Computed values

Crystal & System & Theory & Remark & Result \\
\hline
structurally distorted (100)-oriented cubic TaN with a bare surface & surface Ta atom (bonded to 5 N, and to F of the adsorbate; 0.5 Å below the adsorbate-free surface's top heavy atom) beside adsorbed atomic F, coverage 0.65 × 10¹⁴ cm⁻² & r2SCAN ΔSCF on r2SCAN+rVV10 geometries & its lab check passed, but had no case like this; the thin slab distorts; the surface is metastable, as it has a lower form; the slab is probably too thin, so it may be 0.4 eV off & Ta 4f7/2 chemical shift referenced to the substrate's own Ta 4f7/2 line 0.31 eV; initial-state part of BE(Ta 4f7/2) − BE(substrate Ta 4f7/2) 0.12 eV; screening component of the substrate-referenced tantalum 4f7/2 binding-energy shift 0.19 eV \\
amorphous Ta$_{2}$O$_{5}$ surface with OH at an areal density of 4.7 nm⁻² & surface Ta atom (bonded to 5 O, and to O of the adsorbate; 1.9 Å below the adsorbate-free surface's top heavy atom) beside intact adsorbed EtOH, coverage 0.79 × 10¹⁴ cm⁻² & HSE06 ΔSCF on r2SCAN+rVV10 geometries & its lab check passed, but had no case like this; one small patch, and a learned potential made the glass; the surface is metastable, as it has a lower form; less sure for a transition metal in a compound & Ta 4f7/2 chemical shift referenced to the substrate's own Ta 4f7/2 line 0.36 eV \\
α-cristobalite SiO$_{2}$(101) surface with 4.9 single silanol groups per nm² & Ta atom (in Cl3H2NTa; bonded to N and 3 Cl, and to 2 O of the surface) of the adsorbed product of the step O-TaCl4* + NH3 → O-TaCl3(NH2)* + HCl (earlier: TaCl5 binds at O-H and loses Cl as HCl), coverage 0.61 × 10¹⁴ cm⁻² & PBEsol ΔSCF on r2SCAN+rVV10 geometries & not checked against measurements; the product may have lower forms; less sure for a transition metal in a compound & Ta 4f7/2 BE shift from Ta with 5 bonded Cl neighbors in TaCl$_{5}$ vapor -1.16 eV \\